At the DFT (PBEsol) level, MgPt₂Be [P4/mmm, no. 123] shows an electrical resistivity of a square nanowire 8 nm wide at 300 K of 13.6 μΩ cm. At the DFT (r2SCAN) level, CaAuCd [Pnma, no. 62] shows a ρ_calc of 8.23 g/cm³, a decomposition energy (negative if stable) of -38 meV per atom, a crystal binding energy relative to isolated atoms of 2.87 eV per atom and a total DOS at the Fermi energy of 0.42 per eV per atom. According to DFT (r2SCAN), BaCu2Sn2 [I4/mmm] has a formation enthalpy of -0.36 eV per atom. At the DFT (PBEsol) level, LaOsH₈ [I4̄m2, no. 119] shows a volume of 7.4 A^3/atom. At the r2SCAN+rVV10 level, sulvanite-type Cu₃NbS₄ shows a net spin moment of 0.00 Bohr magnetons per atom. At the DFT (r2SCAN) level, Ca2ScSbO6 [P21/c] shows an electronic contribution to the dielectric constant of 3.89, a lowest optical phonon frequency at Γ of 115 cm⁻¹, a top of the phonon spectrum at Γ with the LO–TO correction applied of 752 cm⁻¹ and a mean polar phonon frequency of 212 cm⁻¹. At the DFT (r2SCAN) level, SrNb₃O₆ [P6̄2m, no. 189] shows a net spin moment of 0.00 Bohr magnetons per atom. According to hybrid DFT (HSE06), LiSnP [R3m, no. 160] has a calculated minimum direct energy gap of 1.98 eV. According to DFT (r2SCAN), Li₂RhH₃ [Immm, no. 71] has a net spin moment of 0.00 Bohr magnetons per atom. At the DFT (r2SCAN) level, BaAg₂Sb₂ [I4/mmm, no. 139] shows an RMS Fermi velocity v_F,rms of 7.38 10⁵ m/s and a plasma frequency anisotropy ω_p,mid/ω_p,min of 3.1. According to DFT (r2SCAN), ZrNb₃C₄ [Pm3̄m, no. 221] has a net spin moment of 0.00 Bohr magnetons per atom. As measured, BaBr2 (Pnma) has a formation enthalpy of -180.4 kcal/mol (298 K). At the r2SCAN+rVV10 level, BaBr2 [Amm2] shows a formation enthalpy of -2.56 eV per atom. According to the Bethe-Salpeter equation (on r2SCAN's bands), Na₃LuI₆ [C2, no. 5] has a total oscillator strength of the lowest bright exciton of 0.70 per nm³, a ΔE_ST of 174.0 meV, a polarization-maximized oscillator strength of the lowest bright excitonic transition of 2.1 per nm³, a BSE binding energy of the lowest singlet exciton of 0.985 eV and an energy of the first bright exciton relative to the lowest singlet exciton of 139 meV. According to DFT (r2SCAN), Ca2Pt7AlP3 [I-4m2] has a volume of 16.7 A^3/atom. At the r2SCAN, from the optical spectrum level, NaW₂O₆ [Fm3̄m, no. 225] shows a Drude plasma frequency of 4.61 eV. At the DFT (r2SCAN) level, La₆B₂C₃Br₃ [P2/m, no. 10] shows a volume of 23.4 A^3/atom.